Calculated properties

| Crystal | Space group | Case | Functional | Remark | Result |
|---|---|---|---|---|---|
| a-InGaZnO<sub>4</sub> at a low density of 4.75 g/cm³ | - | In atom (bonded to 6 O at 2.09 to 2.39 Å), non-defective cell, melt-quench realization 7 | LAK on r²SCAN geometries | such values missed their lab check, which had only other elements; a learned potential made the glass | quadrupole coupling C_Q of ¹¹⁵In -224 MHz |
| WOF<sub>4</sub>(a) + SiH<sub>3</sub>(a) → WOF<sub>3</sub>(a) + SiH<sub>3</sub>F(a) on a W(110) surface | - | - | RPBE//rev-vdW-DF2 | this method puts whole depositions too far uphill | reaction energy (each species adsorbed separately) -1.21 eV |
| Sn⁺ + O + 2e⁻ channel of gas-phase SnO electron ionization | - | - | B2GP-PLYP-D3(BJ)//ωB97X-D3(BJ) | not checked against measurements | thermochemical threshold energy at 0 K 12.57 eV |
| peroxo defect of charge +2 arising from hole self-trapping in noncrystalline In-Zn oxide (In:Zn molar ratio 1:3) | - | on atoms within a few Å of an O site at the top of the valence band, originally bonded to Zn at 1.91 Å, Zn at 2.06 Å, Zn at 2.08 Å, In at 2.15 Å, Fermi level at the conduction band minimum, against the perfect film | hybrid DFT (HSE06) | a learned potential made the glass; not checked against measurements, and a related check on crystals missed; one site in one model | formation energy (charge +2) 2.92 eV |
| 180° domain wall on the (100) plane of Pca2_1 Hf<sub>0.5</sub>Zr<sub>0.5</sub>O<sub>2</sub> | - | with the tetragonal pattern kept and the polar layers shifted by half a cell, cations ordered in planes that alternate along a | HSE06 on r²SCAN+rVV10 geometries | not checked against measurements | wall energy 352 mJ/m² |
| Br in place of one Al atom in the top plane of the Al/Ru-terminated RuAl(110) surface | - | Br relaxes off the site | RPBE on rescaled rev-vdW-DF2 geometries | the same calculation in rev-vdW-DF2 missed its lab check on pure metals | substitution energy (Br taken from gaseous HBr minus ½ H2, Al returned to solid Al) 1.48 eV; segregation energy (from the like site 4.2 Å deep, negative if this site is favored) -3.54 eV |
| Si(100)-(2×1):H with one H per dimer atom | - | reaction aniline → NHPh* + H* (by N-H scission, opening one of the surface's Si-Si bonds), A = 1.18 nm² per cell | r²SCAN+rVV10 | this method missed its lab check on barriers; the saddle covers only part of the step | activation barrier (from the adsorbed state) 1.08 eV; transition-state energy (relative to the separated reactants) 0.71 eV |
| (0001) plane of graphite | - | one impact of a neutral 14 eV Ar atom, angle to normal: 60°, impact parameters: 1.38 Å and 1.31 Å (two top-layer C atoms), slab temperature: 0 K | PBEsol molecular dynamics | not checked against measurements; one trajectory, not a mean | greatest depth of the Ar (below the host's highest atom, negative above it) -1.88 Å; greatest recoil energy of any of the slab's atoms 0.67 eV |
| AlN | - | Zn dopant on an Al site complexed with interstitial H, minimum-energy configuration at every charge state | hybrid DFT (HSE06) | the pair may not be bound; not checked against measurements | relaxation volume (charge -2, Fermi level at the valence band top) 8.6 Å³; relaxation volume (charge -2, Fermi level at the conduction band bottom) -5.4 Å³; slope of the formation energy with tensile biaxial strain in the (001) plane (charge -2, Fermi level at the valence band top) -325 meV/%; slope of the formation energy with tensile strain under uniaxial stress along [100] (charge -2, Fermi level at the valence band top, minimum over orientations) -117 meV/%; slope of the formation energy with tensile strain under uniaxial stress along [100] (charge -2, Fermi level at the valence band top, maximum over orientations) -114 meV/% |
| t-phase HfO<sub>2</sub> (P42/nmc) with 75 cation % Zr filled layer by layer into adjacent cation planes stacked along [100] of the polar phase | - | fully relaxed Zr<sub>24</sub>Hf<sub>8</sub>O<sub>64</sub> supercell | DFT (PBEsol) | - | shortest edge of the pseudocubic cell 5.063 Å; middle edge of the pseudocubic cell 5.063 Å; longest edge of the pseudocubic cell 5.176 Å |
| reaction Si(CH3)(N(C(CH3)(NCH(CH3)2))(CH(CH3)2))* → iPr-amd* + SiCH3* on Co(0001) | - | iPr-amd: N,N'-diisopropylacetamidinate | rev-vdW-DF2 | not checked against measurements | reaction energy (each species adsorbed separately) -0.21 eV |
| SiH2Br adsorbed on Mo(111) | - | - | rev-vdW-DF2 | this method missed its lab check; some starts fell apart, so it may be short-lived | formation energy (against SiH4(g), HBr(g) and H2(g)) -2.95 eV |
| a-InZnO (In:Zn = 1:2) | - | O atom (bonded to 2 In and 2 Zn; 3.83 Å from the defect) at an O vacancy (charge +2; the missing O was bonded to 2 In and 2 Zn; nearest metals In at 2.2 Å, Zn at 2.3 Å, Zn at 2.4 Å, In at 2.6 Å and Zn at 3.4 Å) | DFT (r2SCAN) | such values missed their lab check; a learned potential made the glass; includes a lasting rearrangement of the glass; the sign means little, as η is near 1 | quadrupole coupling C_Q of ¹⁷O -4.02 MHz; field-gradient asymmetry η 1 |
| a-SiO<sub>2</sub> with a surface OH coverage of 4.1 per nm² | - | reaction O-H* + TaCl5 → O-TaCl4* + HCl, 1.45 nm² surface unit cell, gas-phase pressure of 10 Pa | transition-state theory on ωB97M-V//r²SCAN+rVV10 | r2SCAN+rVV10 missed its lab check on sticking probabilities; a lower path may exist; one patch of a glass that a learned potential made; the saddle may be that of another motion; the slab has a lower form | Arrhenius activation energy of the reaction from the adsorbed state (250 °C) 0.70 eV; log10 of the rate constant of the reaction from the adsorbed state in s⁻¹ (250 °C) 8.3; log10 of the reverse rate constant in s⁻¹ (250 °C) 6.8; log10 of the reaction probability per collision (250 °C) 0.0 |
| Ir(111) with a quarter monolayer of O adsorbed at fcc hollows in a (2×2) pattern | - | C atom (in C4H10AlO; bonded to 3 H and C; C-C 1.52 Å) of reacted AlMe2(OiPr) (split into C4H10AlO (on Ir and O) and CH3 (on O)), coverage 0.98 × 10¹⁴ cm⁻² | r²SCAN on r²SCAN+rVV10 geometries | other products may be lower | Bader charge of C (ground state) 0.02 e; Bader charge of C (with the core hole, counting its charge) -1.10 e; adsorbate's gain of Bader electrons with the core hole (which overstates the charge transfer) 0.35 |
| TaSi<sub>2</sub> | P6<sub>2</sub>22 | Mo dopant on a Si site | DFT (r2SCAN) | - | Bader charge of Mo 0.04 e; magnetic moment of Mo 0.0 μB; relaxation volume 6.5 Å³; shortest Mo-Si distance 2.62 Å; shortest Mo-Ta distance 2.65 Å |
| hydrogenated amorphous silicon carbon nitride (SiCN:H) with 39 at.% H (model composition Si<sub>36</sub>N<sub>22</sub>C<sub>28</sub>H<sub>54</sub>) | - | reaction Si-CH3 + HBr → Si-Br + CH4 of one molecule with one Si-CH3 bond, transition structure for one typical scissile bond (originally 1.86 Å), attack at Si bearing 2 N and 2 C, leaving-group C attached to 3 H and 1 Si at 110°, 110° and 113° to the intact bond | r²SCAN+rVV10 | the glass is a bond-switching model; the highest of 2 saddles | imaginary wavenumber with the rest of the glass held still 439 cm-1; distance from the attacked Si to the leaving C 2.11 Å; distance from the attacked Si to the molecule's Br 3.90 Å; distance from the molecule's Br to the transferred H 1.95 Å; distance from the leaving C to the transferred H 1.25 Å |
| wurtzite GaN | P63mc | vacancy of Ga next to a vacancy of N, charge -1, spin 1/2, about C1 symmetry, nucleus: N with 4 Ga at 1.94 to 1.96 Å, 2.97 Å from the atom with the most spin | r²SCAN on HSE06 geometries | - | quadrupole coupling eQVzz/h of ¹⁴N 0.06 MHz; net spin on the atom (in its Voronoi cell) 0.038 electrons |
| asymmetric 52.2° grain boundary (5 -11 3)/(-5 -9 7) (Σ31) in fluorite CoSi2 | - | - | PBEsol + Landauer transport | the same calculation in r2SCAN missed its lab check on pure metals' clean boundaries; may depend on the cell's size; may not be converged | specific resistance 2.11 fΩ m²; mean electron reflection probability (incident from the (5 -11 3) grain) 63.1 %; mean electron reflection probability (incident from the (-5 -9 7) grain) 63.7 %; Landauer conductance per area 0.3002 ×10¹⁵ S/m² |
| oxygen vacancy near the a-Al<sub>2</sub>O<sub>3</sub>/a-InGa<sub>3</sub>Zn<sub>2</sub>O<sub>8</sub> interface | - | site in the amorphous Al<sub>2</sub>O<sub>3</sub> film, 4.2 Å off interface 1, CN = 4 (Al) | TASK | one site in one model; one charge is only metastable; a lower structure may be missing; the same calculation in HSE06 missed its lab check | transition level above valence band of amorphous InGa3Zn2O8 (+2/+1) 3.58 eV; transition level above valence band of amorphous InGa3Zn2O8 (+2/0) 3.11 eV |
| bare Ru(0001) | - | surface Ru atom (bonded to 9 Ru, and to Br of the adsorbate; level with the adsorbate-free surface's top heavy atom; one of 6 alike) beside reacted Br2 (split into 2 × Br (on Ru)), coverage 0.99 per nm² | r²SCAN ΔSCF on r²SCAN+rVV10 geometries | other products may be lower | core-level Ru 3d5/2 binding energy (from the Fermi level, calibrated to one measured line) 279.68 eV; core-level Ru 3d5/2 binding-energy shift (relative to the substrate's own line) -0.32 eV; initial-state part of the Ru 3d5/2 shift (relative to the substrate's own line) -0.26 eV; final-state (screening) part of the Ru 3d5/2 shift (relative to the substrate's own line) -0.06 eV |
| GaNi<sub>2</sub>Mg<sub>3</sub> | Fd-3m | r²SCAN geometry | LAK + Boltzmann transport with a constant mean free path | the same calculation in r2SCAN missed its lab check | ordinary weak-field Hall coefficient at 295 K (negative if electron-like) -0.446 ×10⁻¹⁰ m³/C |
| gas-phase dissociative electron attachment e⁻ + ZnCl2(NHMe2) → ZnCl(NHMe2) + Cl⁻ | - | - | B2GP-PLYP-D3(BJ)//ωB97X-D3(BJ) | not checked against measurements | thermochemical threshold energy at 0 K 1.12 eV |
| W vacancy on Si-terminated W5Si3-type W5Si3(110) | - | as-cleaved surface cell kept, top atoms shifted to the lowest minimum found | DFT (PBEsol) | not checked against measurements | effective formation energy (against the bulk, stoichiometric crystal at 300 °C) 1.66 eV |